Crystal, Symmetry, Theory, Calculated band gap [eV]
Ca2Ni3PdSb4, P-4m2, hybrid DFT (HSE06), 0.00